DFT results

compound; space group; functional; result; observed
Fe3Ag; Pm-3m; GGA-PBEsol; "calculated density 9.087 g/cc; mean nearest-neighbour (NN) spacing 2.611 angstrom; lattice constant a 3.692 angstrom; average distance from Ag to its 12 nearest neighbors 2.611 angstrom; average distance from Fe to its 12 nearest neighbors 2.611 angstrom"; -
MgSnO3; #12; GGA-PBE; "calculated density 5.160 g/cc; mean nearest-neighbour (NN) spacing 2.023 angstrom; lattice constant a 11.57 angstrom; unit-cell parameter b 3.220 angstrom; lattice parameter c 6.922 angstrom; conventional unit-cell parameter β 107.6 °"; -
MoSiC2; P-4m2; GGA-PBE; "calculated density 5.178 g/cc; mean nearest-neighbour (NN) spacing 1.948 angstrom; average distance from Si to its 4 nearest neighbors 1.916 angstrom; average distance from Mo to its 4 nearest neighbors 2.044 angstrom"; -
SnO; #31; PBE+D3(BJ); "calculated density 6.004 g/cc; mean nearest-neighbour (NN) spacing 2.153 angstrom; average spacing between adjacent layers 5.728 angstrom"; SnO (P4/nmm): density = 6.45 g/cm³ (given as specific gravity)
Hf2ZrSnO8; #47; GGA-PBEsol; "calculated density 7.739 g/cc; mean nearest-neighbour (NN) spacing 2.076 angstrom; lattice constant a 3.207 angstrom; unit-cell parameter b 6.803 angstrom; lattice parameter c 6.835 angstrom; average distance from Sn to its 6 nearest neighbors 2.080 angstrom"; -
SnSi3Ge4; #215; GGA-PBEsol; "calculated density 4.474 g/cc; mean nearest-neighbour (NN) spacing 2.442 angstrom; lattice constant a 5.679 angstrom; average distance from Si to its 4 nearest neighbors 2.424 angstrom; average distance from Sn to its 4 nearest neighbors 2.573 angstrom"; -
CdPb3Se4; #221; GGA-PBE; "calculated density 7.626 g/cc; mean nearest-neighbour (NN) spacing 3.057 angstrom; lattice constant a 6.114 angstrom; average distance from Pb to its 6 nearest neighbors 3.057 angstrom; average distance from Cd to its 6 nearest neighbors 3.057 angstrom"; -
Nb2OSi; #5; GGA-PBEsol; "calculated density 7.037 g/cc; mean nearest-neighbour (NN) spacing 2.329 angstrom; average distance from Si to its 6 nearest neighbors 2.562 angstrom"; -
SnHfGeSiO8; #6; GGA-PBEsol; "calculated density 6.982 g/cc; mean nearest-neighbour (NN) spacing 1.902 angstrom; lattice constant a 4.521 angstrom; unit-cell parameter b 3.015 angstrom; lattice parameter c 9.178 angstrom; conventional unit-cell parameter β 90.43 °"; -
Hf3ZrW2N6; R3; r²SCAN; "calculated density 13.18 g/cc; mean nearest-neighbour (NN) spacing 2.230 angstrom; lattice constant a 5.192 angstrom; lattice parameter c 17.46 angstrom; average distance from W to its 6 nearest neighbors 2.223 angstrom"; -
ZnSiN2; #14; GGA-PBE; "calculated density 4.530 g/cc; mean nearest-neighbour (NN) spacing 1.814 angstrom; lattice constant a 5.369 angstrom; unit-cell parameter b 6.264 angstrom; lattice parameter c 5.301 angstrom; conventional unit-cell parameter β 92.48 °"; -
FeCo3; #225; GGA-PBE; "calculated density 8.593 g/cc; mean nearest-neighbour (NN) spacing 2.444 angstrom; lattice constant a 5.644 angstrom; average distance from Fe to its 8 nearest neighbors 2.444 angstrom; average distance from Co to its 8 nearest neighbors 2.444 angstrom"; -
CaPb3I8; #164; PBE+D3(BJ); "calculated density 5.617 g/cc; mean nearest-neighbour (NN) spacing 3.175 angstrom; lattice constant a 9.085 angstrom; lattice parameter c 6.935 angstrom; average distance from Pb to its 6 nearest neighbors 3.236 angstrom; average distance from Ca to its 6 nearest neighbors 3.131 angstrom"; -
Sn3SiC4; #215; GGA-PBE; "calculated density 6.095 g/cc; mean nearest-neighbour (NN) spacing 2.034 angstrom; lattice constant a 4.902 angstrom; average distance from Si to its 4 nearest neighbors 1.941 angstrom; average distance from Sn to its 4 nearest neighbors 2.190 angstrom"; -
ScInAlGaO6; #146; GGA-PBEsol; "calculated density 5.516 g/cc; mean nearest-neighbour (NN) spacing 1.952 angstrom; lattice constant a 5.130 angstrom; lattice parameter c 13.97 angstrom; average distance from Ga to its 6 nearest neighbors 2.010 angstrom; average distance from Al to its 6 nearest neighbors 1.937 angstrom"; -
ScIn2AlN4; #65; GGA-PBE; "calculated density 6.319 g/cc; lattice constant a 6.439 angstrom; unit-cell parameter b 12.82 angstrom; lattice parameter c 4.554 angstrom"; -
Li2Zn2AsP; #115; GGA-PBE; "calculated density 4.143 g/cc; mean nearest-neighbour (NN) spacing 2.520 angstrom; average distance from As to its 8 nearest neighbors 2.558 angstrom; average distance from P to its 8 nearest neighbors 2.514 angstrom"; -
Cs3KAg2SbBi; Pm; GGA-PBE; "calculated density 4.774 g/cc; mean nearest-neighbour (NN) spacing 3.307 angstrom; lattice constant a 6.975 angstrom; unit-cell parameter b 6.862 angstrom; lattice parameter c 7.477 angstrom; conventional unit-cell parameter β 106.9 °"; -
BaSr4Ta2Nb2O15; P3m1; GGA-PBEsol; "calculated density 6.601 g/cc; mean nearest-neighbour (NN) spacing 2.057 angstrom; lattice constant a 5.664 angstrom; lattice parameter c 11.55 angstrom; average distance from Ba to its 12 nearest neighbors 2.896 angstrom; average distance from Sr to its 12 nearest neighbors 2.832 angstrom"; -
K2PbP3; #166; r²SCAN; "calculated density 4.351 g/cc; mean nearest-neighbour (NN) spacing 3.081 angstrom; lattice constant a 5.826 angstrom; lattice parameter c 14.73 angstrom; average distance from Pb to its 6 nearest neighbors 2.976 angstrom; average distance from P to its 6 nearest neighbors 2.934 angstrom"; -
Y9ScIn2N12; C2/m; GGA-PBE; "calculated density 6.059 g/cc; mean nearest-neighbour (NN) spacing 2.393 angstrom; lattice constant a 5.954 angstrom; unit-cell parameter b 10.31 angstrom; lattice parameter c 11.27 angstrom; conventional unit-cell parameter β 100.1 °"; -
Al3GaN4; #215; GGA-PBEsol; "calculated density 4.011 g/cc; mean nearest-neighbour (NN) spacing 1.902 angstrom; average distance from Ga to its 4 nearest neighbors 1.949 angstrom; average distance from Al to its 4 nearest neighbors 1.895 angstrom"; -
MnW3Co2Ni2; #42; LDA; "calculated density 14.63 g/cc; mean nearest-neighbour (NN) spacing 2.471 angstrom; lattice constant a 5.121 angstrom; unit-cell parameter b 7.308 angstrom; lattice parameter c 10.21 angstrom; average distance from Mn to its 12 nearest neighbors 2.535 angstrom"; -
In2Ga3AlAs3P3; #8; GGA-PBEsol; "calculated density 4.709 g/cc; mean nearest-neighbour (NN) spacing 2.422 angstrom; lattice constant a 14.98 angstrom; unit-cell parameter b 4.002 angstrom; lattice parameter c 9.583 angstrom; conventional unit-cell parameter β 105.9 °"; -